Calculated properties

When Sr on Hf's site next to Y on Hf's site in HfO2 (space group Pca21) (charge 0, spin 1/2, about C1 symmetry, nucleus: O with 2 Hf at 2.10 to 2.12 Å, 1 O at 2.33 Å and 1 Sr at 2.47 Å, with the most spin) is calculated with HSE (remark: a lower, rearranged state exists; the electron may be partly the host's own), the l = 1 component of the spin population in the atom's PAW sphere is 0.584 electrons.

We ran transition-state theory on rev-vdW-DF2//r²SCAN+rVV10 on the reaction O-Sn(OMe)3* + NH3 → O-Sn(NH2)(OMe)2* + MeOH (co-reactant's ligand exchange; following O-H* + Sn(OMe)4 → O-Sn(OMe)3* + MeOH; the grafted Sn is bonded to one O and one OH of the surface) on α-cristobalite SiO2(101) at a hydroxyl coverage of 4.9 nm⁻² (one OH per silanol Si) (1.63 nm² cell) (remark: r2SCAN+rVV10 missed its lab check on barriers; the products lie above the transition state) and found that its log10 of the first-order rate constant in s⁻¹ for barrier crossing from the adsorbed state at 100 °C is 6.8, its log10 of the first-order rate constant in s⁻¹ for barrier crossing from the adsorbed state at 200 °C is 8.1, its log10 of the first-order rate constant in s⁻¹ for barrier crossing from the adsorbed state at 300 °C is 9.0 and its log10 of the first-order rate constant in s⁻¹ for barrier crossing from the adsorbed state at 400 °C is 9.6.

When an ordered monolayer of the carboxylic acid C7H5F9O2 (R-COOH → RCOO* + ½ H2, R = 1H,1H,2H,2H-perfluorohexyl) on adsorbate-free Mo(110) surface (3.58 molecules per nm², 1 per cell) is calculated with BEEF-vdW on rev-vdW-DF2 geometries (remark: this kind of calculation missed its lab check; such changes were mostly too negative; a carboxylate has bent over, and binds through its carbon too), the overlayer-induced change in work function ΔW is 0.98 eV.

We ran binary-encounter-Bethe (BEB) theory on G0W0 levels//ωB97X-D3(BJ) on gaseous WH2Cl (name: chlorodihydridotungsten) (remark: not checked against measurements) and found that its total EI cross section (70 eV) is 10.4 Å², its total EI cross section (100 eV) is 9.88 Å², its total EI cross section (200 eV) is 7.57 Å², its total EI cross section (500 eV) is 4.33 Å² and its total EI cross section (1000 eV) is 2.60 Å².

When a pair made of a C-on-O substitution and a Ti-on-Zr substitution (C_{O}–Ti_{Zr}) in monoclinic ZrO2 (space group P21/c, monoclinic) (charge +1, spin 1/2, on the O site with 3 Zr at a mean 2.09 Å, about C1 symmetry, nucleus: Ti with 1 C at 1.97 Å and 6 O at 1.98 to 2.28 Å, part of the defect, 1.97 Å from the atom with the most spin) is calculated with DD-PBE0 on HSE06 geometries (remark: transition-metal guests' couplings missed their lab check; this charge is never the stable one; much of the isotropic part may be the PAW potential's error; the orbital term is left out, and may be large), the A_iso(⁴⁷Ti) is 2.73 MHz.

When a Si atom (in C5H16NSi, which has no bond to the surface; bonded to 3 C and N) of reacted SiMe3(NMe2) (turned into C5H16NSi (with H from the slab, with no bond to the surface)) on a-Ta2O5 (4.7 OH/nm²) (coverage 0.79 per nm²) is calculated with r²SCAN ΔSCF on r²SCAN+rVV10 geometries (remark: not checked against measurements; one small patch, and a learned potential made the glass; the surface is metastable, as it has a lower form; other products may be lower), the ΔBE(Si 2p3/2) vs. Si bonded to N and 3 C in Me3SiNMe2(g) is 0.62 eV, the initial-state Si 2p3/2 binding-energy shift referenced to Si with one N and 3 C neighbors in gas-phase (CH3)3SiN(CH3)2 is 1.51 eV and the CLS_FS of Si 2p3/2 with respect to Si bonded to N and 3 C in gaseous SiMe3(NMe2) is -0.89 eV.

We ran rev-vdW-DF2 on a single Mn adatom on monolayer WS2 (remark: the same calculation in r2SCAN+rVV10 missed its lab check on barriers; assumes that the spin changes freely along the path; functionals disagree on its spin) and found that its lowest hopping diffusion barrier is 0.286 eV.

When gaseous YCp2Br (name: bromobis(cyclopentadienyl)yttrium) is calculated with binary-encounter-Bethe (BEB) theory on G0W0 levels//ωB97X-D3(BJ) (remark: not checked against measurements), the total EI cross section (10 eV) is 0.802 Å², the total EI cross section (12 eV) is 3.30 Å², the total EI cross section (15 eV) is 7.53 Å², the total EI cross section (20 eV) is 14.7 Å², the total EI cross section (30 eV) is 24.5 Å² and the total EI cross section (50 eV) is 31.9 Å².

We ran BEEF-vdW on rev-vdW-DF2 geometries on an ordered monolayer of the sulfonic acid C6H6O3S (R-SO3H → RSO3* + H*, R = phenyl, H* on a surface anion) on rutile GeO2, clean (110) surface (remark: not checked against measurements; sensitive to the slab's thickness; a small difference, which magnifies errors) and found that its reaction energy per additional molecule as coverage goes from 2.80 to 3.74 nm⁻² (negative if favourable) is -0.6 eV.

When a C atom (in CH3AlCl; bonded to 3 H and Al) of reacted AlMe2Cl (split into CH3AlCl (on Ge and Si) and CH3 (on Si)) on bare Si0.5Ge0.5(100), with buckled dimers (p(2×2)) (coverage 0.82 per nm²) is calculated with PBEsol ΔSCF on r²SCAN+rVV10 geometries (remark: its lab check passed, but had no case like this; one random arrangement of the alloy; other products may be lower), the BE(C 1s) relative to E_vac of the surface prior to adsorption (single-line experimental calibration) is 288.84 eV.

When P-4m2 Si3Ge with 3.8×10²⁰ In atoms/cm³ occupying 3.12% of the Ge positions (ordered alloy, periodic array of neutral dopants, at the undoped r2SCAN lattice, no spin-orbit coupling) is calculated with LAK on r²SCAN geometries (remark: not checked against measurements), the Fermi level position below the valence band maximum is 0.170 eV and the εc − εF is 0.983 eV.

We ran r²SCAN on the substitutional Mn-Si pair (both on Cu sites) in Cu (space group Fm-3m, cubic) (108-site supercell) and found that its Mn–Si separation in the most stable configuration found is 4.40 Å.

We ran B3LYP-D4/C-PCM on TS1, in water, for the OH⁻ anion, accompanied by N(CH3)4⁺, cleaving the Si-O bond of Si(OSiH3)(OH)F-OSiH3 (SiO2 cluster model) (3 further explicit waters, etchant at 1 mol/L, its parts already together, associative path; at this point: Si-O forms and 2 H transfers) and found that its Si–O_LG distance (LG: leaving group) is 1.641 Å, its magnitude of the imaginary frequency ν‡ is 144 1/cm, its incipient Si–O bond length is 2.258 Å and its angle of the bond being formed to the leaving-group bond is 82 deg.

When an O atom (bonded to 1 Ga and 2 Zn; 2.71 Å from the defect) at an O vacancy with one H 3.1 Å away (charge -1; as H on metal; the missing O was bonded to 1 In, 1 Ga and 2 Zn; the metals nearest to the vacant site are In at 1.7 Å, In at 2.1 Å, Zn at 2.2 Å, Ga at 2.7 Å and Zn at 3.2 Å) in amorphous multicomponent oxide with In, Ga and Zn cations in a mole ratio of 1:1:2 is calculated with LAK on r²SCAN geometries (remark: such values missed their lab check; a learned potential made the glass; metals trap two of the electrons, and in HSE06 such forms are almost never as stable as charge +1; includes a lasting rearrangement of the glass), the ¹⁷O QCC (C_Q) is 5.06 MHz.

We ran optB86b-vdW on r²SCAN geometries on Rh diffusion via vacancies in RuAl (space group Pm-3m, cubic) (on Al's site, paired with a vacancy of Al) (remark: not checked against measurements; a lower, disordered structure isn't counted; an upper bound; activation energies built on it missed their lab check) and found that its migration energy for three-dimensional diffusion is 3.65 eV and its maximum saddle-point energy of the dopant-moving jumps, with the lowest dopant–vacancy pair as zero is 1.64 eV.

When the intermediate in the aqueous cleavage of the Si-O bond of Si(OH)2F-OH by OH⁻ (3 further explicit waters, etchant at 1 mol/L, associative path; at this point: adduct) is calculated with ωB97M-V/SMD//B3LYP-D4, the Wiberg bond order (WBO) of the silicon–oxygen bond to the leaving group is 0.57, the intrinsic atomic orbital (IAO) charge on the Si center is 1.91 e and the IAO charge q(O) of the leaving atom is -0.91 e.